DFT results

| compound | symmetry | system | theory | remark | result |
|---|---|---|---|---|---|
| NaFe₂Sb₂ (sodium iron antimonide) | I4/mmm | (100) slab, slab thickness = 5.2 Å | DFT-PBEsol | - | average nearest-neighbor distance 2.602 angstrom; vertical distance between the film's topmost and bottommost nuclei 3.298 angstrom; shortest interatomic distance 2.315 angstrom |
| Pu₂Ni₂In intermetallic | P4/mbm | (100) slab, slab thickness = 10.6 Å | DFT-PBEsol | not the ground state | average nearest-neighbor distance 2.602 angstrom; vertical distance between the film's topmost and bottommost nuclei 9.354 angstrom; shortest interatomic distance 2.421 angstrom |
| InTaOBr₄ | C2 | two-dimensional structure, 1 ML | rVV10 | - | average nearest-neighbor distance 2.516 angstrom; thickness between the outermost atoms 3.659 angstrom; lattice parameter along the a axis 3.895 angstrom; b 7.774 angstrom |
| ZrV₂Ga₄ intermetallic | I4/mmm | (101) slab, slab thickness = 4.0 Å | DFT-r2SCAN | - | average nearest-neighbor distance 2.495 angstrom; vertical distance between the film's topmost and bottommost nuclei 2.430 angstrom; shortest interatomic distance 2.158 angstrom |
| Ba₂CoB₂O₆(100) slab | C2/m | slab thickness = 12.5 Å | DFT-HSE06 | not the ground state | average nearest-neighbor distance 1.687 angstrom; vertical distance between the film's topmost and bottommost nuclei 12.21 angstrom; shortest interatomic distance 1.345 angstrom |
| NbW₄Mo intermetallic | P3m1 | (11-20) slab, slab thickness = 4.5 Å | DFT-r2SCAN | - | average nearest-neighbor distance 2.603 angstrom; vertical distance between the film's topmost and bottommost nuclei 2.425 angstrom; shortest interatomic distance 2.580 angstrom |
| PrCu₂Si₂ (praseodymium copper silicide) | I4/mmm | (100) slab, slab thickness = 4.0 Å | DFT-PBEsol | - | average nearest-neighbor distance 2.462 angstrom; vertical distance between the film's topmost and bottommost nuclei 2.147 angstrom; shortest interatomic distance 2.333 angstrom |
| Mn2Hg5 | - | (100) film, about 10 Å thick, with Ag for the outermost Hg | DFT-PBEsol | - | average nearest-neighbor distance 2.781 angstrom; thickness between the outermost atoms 8.582 angstrom; distance from a substituted site to the nearest host atom in the film 2.697 angstrom |
| half-Heusler VRuSb(110) slab | - | slab thickness = 8.4 Å | DFT-r2SCAN | - | average nearest-neighbor distance 2.421 angstrom; vertical distance between the film's topmost and bottommost nuclei 6.944 angstrom; shortest interatomic distance 2.260 angstrom |
| Np₂Pt₂In intermetallic | P4/mbm | (100) slab, slab thickness = 3.8 Å | DFT-PBEsol | not the ground state | average nearest-neighbor distance 2.741 angstrom; vertical distance between the film's topmost and bottommost nuclei 2.179 angstrom; shortest interatomic distance 2.726 angstrom |
| IrNiCuAl intermetallic | - | (110)-oriented film, around 8 angstroms thick, outermost aluminum swapped out for gallium | DFT-PBEsol | - | average nearest-neighbor distance 2.490 angstrom; thickness between the outermost atoms 6.539 angstrom; distance from a substituted site to the nearest host atom in the film 2.534 angstrom |
| SrYAgSe3 | P21/m | (100) surface, 8.0 Å film | DFT-PBEsol | - | average nearest-neighbor distance 2.686 angstrom; vertical distance between the film's topmost and bottommost nuclei 7.173 angstrom; shortest interatomic distance 2.620 angstrom |